Simulation summary

With RPBE//r²SCAN+rVV10, we obtain for the reaction Al(CH3)2* → AlCH3* + CH3* (decomposition of an adsorbed fragment; the group's CH3 moves to a surface Ga atom that is bonded to its site, and its Al atom bonds to a surface P atom that is two bonds from its site) at two bonded surface atoms (Ga-CH3 and P-Al(CH3)2) on otherwise uncovered GaP(110) (1.25 nm² cell) (remark: not checked against measurements; the initial surface has a lower form; the surface rearranged as it relaxed) a reaction energy ΔE of 0.04 eV.

Calculations on Fe at the La position in hexagonal La2O3 (charge +1, spin 3, about Cs symmetry, nucleus: O with 5 La at 2.68 to 2.80 Å and 4 O at 2.97 to 3.02 Å, 3.31 Å from the atom with the most spin) with hybrid DFT (HSE06) yield a p-projected spin magnetization within the atom's PAW sphere of 0.689 electrons.

With LAK on r²SCAN geometries, we obtain for an O atom (bonded to 3 In and 1 Zn; 3.49 Å from the defect) at an O vacancy holding one H (charge -1; as H on metal; the missing O was bonded to 3 In; nearest metals In at 2.0 Å, In at 2.1 Å, In at 2.3 Å, In at 3.1 Å and In at 3.3 Å) in amorphous mixed oxide of indium, gallium and zinc in the atomic proportions 4:1:1 (remark: such values missed their lab check; a learned potential made the glass; metals trap two of the electrons, and in HSE06 such forms are almost never as stable as charge +1; includes a lasting rearrangement of the glass; the sign means little, as η is near 1) a ¹⁷O quadrupole coupling constant (C_Q) of -2.91 MHz.

With r²SCAN on HSE06 geometries, we obtain for a H–H defect pair (H_{i}–H_{i}) in zircon (ZrSiO4) (charge -1, spin 1/2, about C1 symmetry, nucleus: O with 1 Si at 1.61 Å and 2 Zr at 2.22 to 2.23 Å, 2.23 Å from the atom with the most spin) (remark: this charge is never the stable one) a N↑ − N↓ in the atom's Voronoi cell of 0.017 electrons.

With DFT (r2SCAN), we obtain for an O atom (bonded to 4 In; to 3 In without the defect; 2.67 Å from the defect) at an O vacancy holding two H (charge 0; as two H on metals; the missing O was bonded to 2 In and 1 Ga; nearest metals Ga at 1.9 Å, In at 2.0 Å, In at 2.1 Å, In at 3.4 Å and In at 3.8 Å) in amorphous In-Ga-O with In:Ga = 2:1 (remark: such values missed their lab check; a learned potential made the glass; the structure isn't a minimum in HSE06; includes a lasting rearrangement of the glass) a ¹⁷O quadrupole coupling constant (C_Q) of 2.45 MHz and an EFG asymmetry parameter η of 0.52.

With DD-PBE0 on HSE06 geometries, we obtain for a Na–Na defect pair (Na_{Mg}–Na_{Mg}) in B1 MgO (charge -1, spin 1/2, about C2v symmetry, nucleus: Na with 6 O at 2.21 to 2.30 Å, part of the defect, 2.3 Å from the atom with the most spin, mean of 2 alike) (remark: HSE06, which gave the structure, may spread the hole too far) a CQ(²³Na) of 3.89 MHz and a N↑ − N↓ in the atom's Voronoi cell of 0.005 electrons.

With DD-PBE0 on HSE06 geometries, we obtain for In on Hf's site next to Y on Hf's site in monoclinic HfO2 (P21/c) (charge -1, spin 1/2, about C1 symmetry, nucleus: Hf with 7 O at 2.06 to 2.16 Å, 2.1 Å from the atom with the most spin) (remark: this charge is never the stable one; the isotropic part lacks core polarization) an isotropic hyperfine coupling constant of ¹⁷⁷Hf of -21.1 MHz and a ¹⁷⁷Hf dipolar HFC A_dip (A∥ = A_iso + 2A_dip) of -0.66 MHz.

Calculations on the etch step (*Si)2(*SiF)SnF + F2(g) → (*Si)(*SiF)SnF2 + *SiF (F2 breaking the Sn-Si back bond; Sn in place of the reacting Si atom) on (100) silicon with a 2×1 dimer reconstruction and every dimer atom singly F-terminated (1.18 nm² cell) with rev-vdW-DF2//r²SCAN+rVV10 (remark: not checked against measurements) yield a product energy minus the sum of the isolated reactant energies of -6.13 eV.

With r²SCAN molecular dynamics, we obtain for a recoiling N atom in BN (hexagonal BN structure, bonded to 3 B, 192-atom cell at 0 K, at r2SCAN+rVV10's lattice, kicked along [-0.1 -0.52 0.62 1], 77° from pointing at a bonded neighbour, on a line that passes 1.2 Å from the B atom 3.0 Å ahead) a highest kinetic energy reached by any atom except the primary knock-on atom after a recoil of 11.9 eV of 1.2 eV, a highest kinetic energy reached by any atom except the primary knock-on atom after a recoil of 14.3 eV of 1.4 eV, a highest kinetic energy reached by any atom except the primary knock-on atom after a recoil of 17.2 eV of 1.5 eV, a highest kinetic energy reached by any atom except the primary knock-on atom after a recoil of 20.6 eV of 1.8 eV, a highest kinetic energy reached by any atom except the primary knock-on atom after a recoil of 22.6 eV of 1.7 eV and a highest kinetic energy reached by any atom except the primary knock-on atom after a recoil of 24.8 eV of 1.7 eV.

Calculations on the complex of the products In(N(CH3)2)Cl2 and Al(N(CH3)2)2Cl formed in the gas-phase ligand exchange of InCl3 with Al(N(CH3)2)3 (singlet) with ωB97M-V//ωB97X-D3(BJ) (remark: not checked against measurements) yield an enthalpy relative to the separated reactants at 298 K of -245.6 kJ/mol.

With r²SCAN on HSE06 geometries, we obtain for a Ca–La defect pair (Ca_{Al}–La_{Al}) in alpha-Al2O3 (charge 0, spin 1/2, about C1 symmetry, nucleus: La with 10 O at 2.14 to 2.99 Å, part of the defect, 4.09 Å from the atom with the most spin) a N↑ − N↓ in the atom's Voronoi cell of 0.038 electrons.

Calculations on Ga on Si's site near the interface of SiO2 on the polar faces of Al0.25Ga0.75N (2.3 Å into the amorphous SiO2 from interface 1, the metal face, (0001), of Al0.25Ga0.75N against SiO2, at a site bonded to 4 O) with DFT (r2SCAN) (remark: one site in one model; one charge is only metastable; includes a wider rearrangement of the stack; the same calculation in HSE06 missed its lab check) yield a (0/-1) charge transition level above the VBM of Al0.25Ga0.75N of -0.21 eV.